Calculated properties

| Compound | Space group | Functional | Remark | Highest zone-center phonon [cm⁻¹] |
|---|---|---|---|---|
| SrPdP | P-6m2 | GGA-PBEsol | without LO-TO splitting | 310 |
| Ti2NbIn | Fm-3m | PET-OMAD-S (machine-learned potential) | without LO-TO splitting | 236 |
| Si2CSn | Fmm2 | GGA-PBEsol | without LO-TO splitting | 686 |
| PdAu2In6 | Immm | GGA-PBEsol | without LO-TO splitting | 169 |
| WFePt2 | I4/mmm | MACE-MPA-0 (machine-learned potential) | without LO-TO splitting | 208 |
| Ag2CdSiSeTe3 | Cm | GGA-PBEsol | without LO-TO splitting | 366 |
| AgCu9 | Pmmm | EAM (force field) | without LO-TO splitting | 257 |
| Ir8Co | I4/mmm | r²SCAN | without LO-TO splitting | 204 |